DFT results

Crystal, System, Functional, Remark, Result
amorphous gallium zinc oxide with an atomic Ga:Zn ratio of 2:1, "O atom (neighbours Ga at 1.84 Å (which has 4 O), Ga at 1.89 Å (3 O), Zn at 2.05 Å (4 O); 2.44 Å from the defect) at an O vacancy (charge 0; the missing O was bonded to 2 Ga and 1 Zn; nearest metals Ga at 1.4 Å, Ga at 1.7 Å, Zn at 2.1 Å, Ga at 3.5 Å and Ga at 3.8 Å), 1 eV broadening, energy scale calibrated to ZnO's measured peak", r2SCAN with half a core hole, such values missed their lab check; a learned potential made the glass, O K-edge absorption onset at a cross section of 0.25 Mb 531.94 eV; center of gravity of the O K-edge absorption from 528 to 548 eV 539.02 eV; location of the 1st of 4 maxima in the O K-edge absorption cross-section 533.5 eV; photon energy of O K-edge absorption peak 2 of 4 537.2 eV; O K-edge XANES peak position (peak 3 of 4) 539.1 eV; oxygen K-edge absorption peak energy (4th of 4 peaks) 543.1 eV
"InGaZnO4 (amorphous, low density, 4.75 g/cm³)", "O atom (neighbours Ga at 1.93 Å (which has 5 O), Zn at 2.09 Å (4 O), Zn at 2.09 Å (4 O), In at 2.17 Å (6 O)), defect-free, quenched sample 7, 1 eV broadening, energy scale calibrated to ZnO's measured peak", r2SCAN with half a core hole, such values missed their lab check; a learned potential made the glass, O K-edge absorption onset at a cross section of 0.25 Mb 531.86 eV; center of gravity of the O K-edge absorption from 528 to 548 eV 538.84 eV; location of the 1st of 2 maxima in the O K-edge absorption cross-section 535.1 eV; photon energy of O K-edge absorption peak 2 of 2 538.4 eV
amorphous indium gallium zinc oxide with an atomic ratio of In:Ga:Zn = 1:4:1, "O atom (of a hydroxyl; neighbours Ga at 1.94 Å (which has 5 O), In at 2.09 Å (5 O); H at 0.987 Å; 0.99 Å from the defect) at interstitial H (charge +1; as a hydroxyl; nearest metals Ga at 2.4 Å, Ga at 2.6 Å, In at 2.6 Å, Ga at 2.8 Å and Ga at 2.9 Å), 1 eV broadening, energy scale calibrated to ZnO's measured peak", LAK with a full core hole on r2SCAN geometries, such values missed their lab check; a learned potential made the glass; includes a lasting rearrangement of the glass, O K-edge absorption onset at a cross section of 0.25 Mb 533.09 eV; center of gravity of the O K-edge absorption from 528 to 548 eV 539.81 eV; location of the 1st of 4 maxima in the O K-edge absorption cross-section 534.6 eV; photon energy of O K-edge absorption peak 2 of 4 537.1 eV; O K-edge XANES peak position (peak 3 of 4) 538.8 eV; oxygen K-edge absorption peak energy (4th of 4 peaks) 541.6 eV
amorphous indium gallium zinc oxide with an atomic ratio of In:Ga:Zn = 10:1:1, "O atom (neighbours Ga at 1.88 Å (which has 5 O), Zn at 1.93 Å (4 O), In at 2.13 Å (5 O); 1.88 Å from the defect) at an O vacancy (charge +2; the missing O was bonded to 2 In and 1 Zn; nearest metals Zn at 2.2 Å, In at 2.3 Å, In at 2.9 Å, Ga at 3.0 Å and In at 3.6 Å), 1 eV broadening, energy scale calibrated to ZnO's measured peak", LAK with a full core hole on r2SCAN geometries, such values missed their lab check; a learned potential made the glass, O K-edge absorption onset at a cross section of 0.25 Mb 531.68 eV; center of gravity of the O K-edge absorption from 528 to 548 eV 538.50 eV; location of the 1st of 5 maxima in the O K-edge absorption cross-section 534.3 eV; photon energy of O K-edge absorption peak 2 of 5 536.8 eV; O K-edge XANES peak position (peak 3 of 5) 539.4 eV; oxygen K-edge absorption peak energy (4th of 5 peaks) 542.9 eV
amorphous In-Ga-Zn oxide (In:Ga:Zn = 2:3:1), "O atom (neighbours Ga at 1.84 Å (which has 5 O), Zn at 1.97 Å (4 O), In at 2.06 Å (5 O)), defect-free, quenched sample 8, 1 eV broadening, energy scale calibrated to ZnO's measured peak", LAK with a full core hole on r2SCAN geometries, such values missed their lab check; a learned potential made the glass, O K-edge absorption onset at a cross section of 0.25 Mb 531.92 eV; center of gravity of the O K-edge absorption from 528 to 548 eV 538.62 eV; location of the 1st of 3 maxima in the O K-edge absorption cross-section 534.2 eV; photon energy of O K-edge absorption peak 2 of 3 542.2 eV; O K-edge XANES peak position (peak 3 of 3) 545.9 eV
amorphous In-Ga-Zn oxide (In:Ga:Zn = 3:1:1), "O atom (neighbours In at 2.00 Å (which has 5 O), In at 2.02 Å (5 O), In at 2.07 Å (6 O)), defect-free, quenched sample 7, 1 eV broadening, energy scale calibrated to ZnO's measured peak", r2SCAN with a full core hole, such values missed their lab check; a learned potential made the glass, O K-edge absorption onset at a cross section of 0.25 Mb 531.33 eV; center of gravity of the O K-edge absorption from 528 to 548 eV 538.73 eV; location of the 1st of 2 maxima in the O K-edge absorption cross-section 533.1 eV; photon energy of O K-edge absorption peak 2 of 2 539.7 eV
amorphous indium gallium oxide with an atomic In:Ga ratio of 1:5, "O atom (of a hydroxyl; neighbours Ga at 1.96 Å (which has 5 O), In at 2.15 Å (6 O); H at 0.995 Å; 1.0 Å from the defect) at interstitial H (charge +1; as a hydroxyl; nearest metals Ga at 2.4 Å, Ga at 2.5 Å, In at 2.5 Å, Ga at 2.8 Å and Ga at 2.9 Å), 1 eV broadening, energy scale calibrated to ZnO's measured peak", r2SCAN with a full core hole, such values missed their lab check; a learned potential made the glass, O K-edge absorption onset at a cross section of 0.25 Mb 533.89 eV; center of gravity of the O K-edge absorption from 528 to 548 eV 539.73 eV; location of the 1st of 4 maxima in the O K-edge absorption cross-section 535.2 eV; photon energy of O K-edge absorption peak 2 of 4 538.6 eV; O K-edge XANES peak position (peak 3 of 4) 540.5 eV; oxygen K-edge absorption peak energy (4th of 4 peaks) 543.7 eV
amorphous In-Ga-Zn oxide (In:Ga:Zn = 3:2:1), "O atom (neighbours Ga at 2.00 Å (which has 6 O), Zn at 2.02 Å (4 O), In at 2.19 Å (5 O), In at 2.35 Å (5 O)), defect-free, quenched sample 2, 1 eV broadening, energy scale calibrated to ZnO's measured peak", LAK with a full core hole on r2SCAN geometries, such values missed their lab check; a learned potential made the glass, O K-edge absorption onset at a cross section of 0.25 Mb 531.24 eV; center of gravity of the O K-edge absorption from 528 to 548 eV 538.26 eV; location of the 1st of 3 maxima in the O K-edge absorption cross-section 532.4 eV; photon energy of O K-edge absorption peak 2 of 3 534.7 eV; O K-edge XANES peak position (peak 3 of 3) 539.6 eV
amorphous gallium zinc oxide with an atomic Ga:Zn ratio of 1:5, "O atom (neighbours Ga at 1.86 Å (which has 4 O), Zn at 2.02 Å (4 O), Zn at 2.11 Å (4 O), Zn at 2.14 Å (4 O)), defect-free, quenched sample 6, 1 eV broadening, energy scale calibrated to ZnO's measured peak", LAK with a full core hole on r2SCAN geometries, such values missed their lab check; a learned potential made the glass, O K-edge absorption onset at a cross section of 0.25 Mb 532.41 eV; center of gravity of the O K-edge absorption from 528 to 548 eV 538.27 eV; location of the 1st of 2 maxima in the O K-edge absorption cross-section 534.7 eV; photon energy of O K-edge absorption peak 2 of 2 545.2 eV
amorphous indium gallium oxide with an atomic In:Ga ratio of 1:2, "O atom (neighbours Ga at 1.90 Å (which has 5 O), Ga at 1.91 Å (5 O), In at 2.15 Å (5 O)), defect-free, quenched sample 5, 1 eV broadening, energy scale calibrated to ZnO's measured peak", r2SCAN with half a core hole, such values missed their lab check; a learned potential made the glass, O K-edge absorption onset at a cross section of 0.25 Mb 531.83 eV; center of gravity of the O K-edge absorption from 528 to 548 eV 539.44 eV; location of the 1st of 3 maxima in the O K-edge absorption cross-section 534.4 eV; photon energy of O K-edge absorption peak 2 of 3 537.0 eV; O K-edge XANES peak position (peak 3 of 3) 541.0 eV
amorphous In-Zn oxide (In:Zn = 1:2), "O atom (neighbours Zn at 1.97 Å (which has 4 O), Zn at 1.99 Å (5 O), Zn at 2.11 Å (4 O), In at 2.15 Å (6 O)), defect-free, quenched sample 5, 1 eV broadening, energy scale calibrated to ZnO's measured peak", LAK with a full core hole on r2SCAN geometries, such values missed their lab check; a learned potential made the glass, O K-edge absorption onset at a cross section of 0.25 Mb 531.87 eV; center of gravity of the O K-edge absorption from 528 to 548 eV 538.40 eV; location of the 1st of 2 maxima in the O K-edge absorption cross-section 534.6 eV; photon energy of O K-edge absorption peak 2 of 2 537.0 eV
amorphous indium gallium zinc oxide with an atomic ratio of In:Ga:Zn = 1:2:1, O atom (of those within 4 Å) whose 1s level changes most at an O vacancy (charge +2), r2SCAN with half a core hole, such values missed their lab check; a learned potential made the glass; some sites aren't minima in HSE06; some sites include a lasting rearrangement of the glass, "mean O K-edge absorption onset over the 3 sites bonded to 3 Ga (cross-section threshold 0.25 Mb, 1 eV broadening, calibrated to the measured ZnO peak) 532.48 eV; average O K-edge NEXAFS onset energy (3 sites each bonded to 2 In and 1 Ga, 0.25 Mb cross-section criterion, 1 eV broadening, aligned using the experimental ZnO peak) 531.58 eV; average O K-edge NEXAFS onset energy (3 sites each bonded to 1 In and 2 Ga, 0.25 Mb cross-section criterion, 1 eV broadening, aligned using the experimental ZnO peak) 532.13 eV; mean O K-edge absorption onset over the 4 sites bonded to 1 In, 2 Ga and 1 Zn (cross-section threshold 0.25 Mb, 1 eV broadening, calibrated to the measured ZnO peak) 532.11 eV; spectral center of mass of the oxygen K-edge XAS within 528–548 eV, after 1 eV broadening and alignment to the measured ZnO peak, mean over 34 sites 538.82 eV; O K-edge XANES centroid energy (min. of 34 sites, range 528–548 eV, broadening 1 eV, calibrated to the expt. ZnO peak) 538.24 eV"
amorphous In-Zn oxide (In:Zn = 1:5), "O atom (neighbours Zn at 1.92 Å (which has 4 O), Zn at 1.98 Å (4 O), Zn at 2.01 Å (4 O), In at 2.25 Å (5 O)), defect-free, quenched sample 1, 1 eV broadening, energy scale calibrated to ZnO's measured peak", LAK with a full core hole on r2SCAN geometries, such values missed their lab check; a learned potential made the glass, O K-edge absorption onset at a cross section of 0.25 Mb 531.68 eV; center of gravity of the O K-edge absorption from 528 to 548 eV 538.33 eV; location of the 1st of 2 maxima in the O K-edge absorption cross-section 534.9 eV; photon energy of O K-edge absorption peak 2 of 2 537.0 eV
a-Ga2O3, "O atom (neighbours Ga at 1.86 Å (which has 5 O), Ga at 1.86 Å (4 O), Ga at 1.89 Å (5 O)), defect-free, quenched sample 8, 1 eV broadening, energy scale calibrated to ZnO's measured peak", LAK with a full core hole on r2SCAN geometries, such values missed their lab check; a learned potential made the glass, O K-edge absorption onset at a cross section of 0.25 Mb 532.95 eV; center of gravity of the O K-edge absorption from 528 to 548 eV 539.12 eV; location of the 1st of 3 maxima in the O K-edge absorption cross-section 534.6 eV; photon energy of O K-edge absorption peak 2 of 3 537.3 eV; O K-edge XANES peak position (peak 3 of 3) 539.9 eV
amorphous indium gallium zinc oxide with an atomic ratio of In:Ga:Zn = 1:1:2, "O atom (of a hydroxyl; neighbours Ga at 1.93 Å (which has 4 O), Zn at 2.06 Å (4 O), In at 2.31 Å (6 O); H at 0.982 Å; 0.98 Å from the defect) at interstitial H (charge +1; as a hydroxyl; nearest metals Ga at 2.4 Å, Zn at 2.5 Å, Ga at 2.7 Å, Zn at 2.8 Å and In at 2.9 Å), 1 eV broadening, energy scale calibrated to ZnO's measured peak", LAK with a full core hole on r2SCAN geometries, such values missed their lab check; a learned potential made the glass, O K-edge absorption onset at a cross section of 0.25 Mb 534.25 eV; center of gravity of the O K-edge absorption from 528 to 548 eV 539.49 eV; location of the 1st of 2 maxima in the O K-edge absorption cross-section 536.5 eV; photon energy of O K-edge absorption peak 2 of 2 539.2 eV
amorphous indium gallium zinc oxide with an atomic ratio of In:Ga:Zn = 2:1:1, "O atom (neighbours Ga at 1.86 Å (which has 4 O), Ga at 1.98 Å (5 O), In at 2.19 Å (6 O)), defect-free, quenched sample 6, 1 eV broadening, energy scale calibrated to ZnO's measured peak", r2SCAN with half a core hole, such values missed their lab check; a learned potential made the glass, O K-edge absorption onset at a cross section of 0.25 Mb 532.22 eV; center of gravity of the O K-edge absorption from 528 to 548 eV 538.77 eV; location of the 1st of 4 maxima in the O K-edge absorption cross-section 534.1 eV; photon energy of O K-edge absorption peak 2 of 4 535.9 eV; O K-edge XANES peak position (peak 3 of 4) 540.0 eV; oxygen K-edge absorption peak energy (4th of 4 peaks) 546.3 eV